| crystal | symmetry | system | theory | remark | result | observed |
|---|---|---|---|---|---|---|
| Mg₄ZnGe₄Te₉ | R3m, #160 | - | r2SCANh | - | calculated energy band gap 2.0 eV | - |
| Cr₃Al₂Ge₄ | C2, #5 | (001) slab | r2SCAN meta-GGA | - | E_surf 1.0 J m⁻² | - |
| LaSbTe₃ | Pnma, #62 | (100) slab | r2SCAN+rVV10 | - | E_surf 0.4 J m⁻² | - |
| AcCu₂Al₃ | P6/mmm, #191 | - | r2SCAN meta-GGA | - | electrical resistivity due to phonon scattering at room temperature in the direction of highest conductivity, calculated with r²SCAN 14.25 μΩ-cm; maximum-to-minimum directional resistivity ratio from the r²SCAN functional 1.04; phonon-limited resistivity at 77 K from the Ziman formula (r2SCAN) 2.30 μΩ-cm; temperature coefficient of resistivity (TCR) due to electron-phonon scattering at room temperature, calculated with r2SCAN 0.369 % per K; Drude relaxation time at room temperature 14.8 fs; r2SCAN plasma frequency 4.75 eV | - |
| Ge4Mo3N9 | P63/mmc | - | r2SCAN meta-GGA | - | calculated density 6.48 g/cm^3; energy above the lowest-energy combination of other phases 50 meV/atom; cohesive energy per atom 5.05 eV per atom; D(EF) 0.10 per eV per atom | - |
| Fe2TaGa | Fm-3m | - | r2SCAN meta-GGA | - | site magnetic moment (max.) 1.99 Bohr magnetons; μ_0M_s 0.00 T; absolute DOS spin polarization at EF 0.00 %; energy of the lowest non-ferromagnetic order relative to the ferromagnetic state -14 meV per magnetic atom | - |
| Rb₂Sn₂S₃ | I2₁3, #199 | - | HSE06 hybrid DFT | - | calculated energy band gap 1.6 eV | - |
| Tc₂Os₃C | P-6m2, #187 | - | r2SCAN meta-GGA | - | calculated density 17.06 g/cm^3; cohesive energy per atom 7.45 eV per atom; D(EF) 0.464 per eV per atom | - |
| wurtzite CdSe | P63mc | carriers: holes | PBEsol, with the gap widened to HSE06's | - | electronic dielectric constant with a scissor shift to the HSE06 band gap 6.4; total (electronic + ionic) dielectric constant with the gap shifted to that of HSE06 10.1 | - |
| Rb₂UWSb₂O₁₂ | P2, #3 | - | r2SCAN meta-GGA | - | shear modulus μ 21 GPa; Young's modulus of elasticity 56 GPa | - |
| Ag2Cr2O7 | P-1 | - | r2SCAN meta-GGA | - | calculated density 4.91 g/cm^3; energy above the lowest-energy combination of other phases -19 meV/atom; cohesive energy per atom 4.34 eV per atom | density = 4.77 g/cm³ (298 K) |
| Sr₂SnO₄ | Pbam, #55 | - | r2SCAN meta-GGA | - | calculated density 5.73 g/cm^3; energy above the lowest-energy combination of other phases 35 meV/atom; cohesive energy per atom 5.19 eV per atom | - |
| Pr₂Cu₂O₅ | Pbam, #55 | temperature: 300 | Boltzmann equation in r2SCAN+U | without scattering by spins | κl,avg at room temperature from r²SCAN+U 2.40 W m-1 K-1; lowest directional κL at room temperature (r2SCAN+U, phonon BTE) 1.98 W m-1 K-1; ratio of maximum to minimum directional lattice thermal conductivity at room temperature from the Boltzmann transport equation with r2SCAN+U 1.58 | - |
| CrB₂ | R-3m, #166 | (01-12) slab, spin-unpolarized | GGA-PBEsol | - | work function φ 4.3 eV | CrB2 (hexagonal, P6/mmm): work function = 3.4 eV |
| CsErO₂ | I-42d, #122 | - | PBE0, of the electrons alone, at long wavelengths | - | birefringence 0.024; index of refraction 1.719 | - |
| KBiTi₂O₆ | P4mm, #99 | - | r2SCAN, an upper bound | - | stabilisation energy of the polar phase relative to the non-polar reference 63.6 meV/atom; polarisation switching energy barrier Eb 63.6 meV/atom | - |
| HfTiNb2 | F-43m | - | GGA-PBEsol | - | magnetic moment 0.0 μB/atom | - |
| ordered Hg₀.₂₅Cd₀.₅Zn₀.₂₅Se | Pmn2₁, #31 | - | Boltzmann equation in r2SCAN+rVV10 | - | r2SCAN BTE coherent share of κ_lat at room temperature 9.18 %; ratio of maximum to minimum directional lattice thermal conductivity at room temperature from the Boltzmann transport equation with the r2SCAN functional 1.15; lattice contribution to the thermal conductivity along the least conducting axis at room temperature, calculated by solving the BTE with the r²SCAN functional 1.18 W m-1 K-1; r2SCAN+vdW average phonon linewidth-to-frequency ratio at room temperature 3.9 %; BTE-calculated mean phonon thermal conductivity κph at room temperature using the r²SCAN functional 1.28 W m-1 K-1 | - |
| CuIn₈O₈ | Fm-3m, #225 | - | r2SCAN, for the best-conducting or the mean polarisation | above a zero of ε1 at 1.23 eV that is too damped to count | Epl of the lowest plasmon mode (best-conducting or average polarization) 13.04 eV | - |
| MoCrP₄ | Cm, #8 | - | r2SCAN meta-GGA | - | formation energy from the elements -0.4 eV per atom | - |
| Zr₃O₂ | Amm2, #38 | - | GGA-PBEsol | - | calculated density 6.88 g/cm^3; energy above the lowest-energy combination of other phases 40 meV/atom; D(EF) 0.21 per eV per atom | - |
| Bi₃As | R-3m, #166 | - | r2SCAN+rVV10 | - | shear modulus μ 18 GPa; Young's modulus of elasticity 45 GPa | - |
| V₆GaAs | F4₁32, #210 | - | r2SCAN+rVV10 | - | calculated density 7.10 g/cm^3; energy above the lowest-energy combination of other phases 28 meV/atom; cohesive energy per atom 4.83 eV per atom; D(EF) 1.34 per eV per atom | - |
| ordered Mg₀.₅Cd₀.₅Sb | P2₁/c, #14 | temperature: 600, bands: hse06, carriers: electrons, doping: 19 | AMSET without the carriers' screening of phonons (r2SCAN's bands fitted to HSE06's, with spin-orbit coupling) | - | μn at 600 K from AMSET 127 cm2/V·s; μe (AMSET, 600 K, second-best axis) 124 cm2/V·s; fraction of electron scattering due to polar phonons in the pure crystal at 600 K 95 %; inverse electron lifetime due to polar phonons in the impurity-free crystal at 600 K 49.4 per ps; electron mobility at n = 10¹⁹ cm⁻³ and 600 K (AMSET) 111 cm2/V·s; AMSET n-type conductivity at 600 K for n = 10¹⁹ cm⁻³ 178 S/cm | - |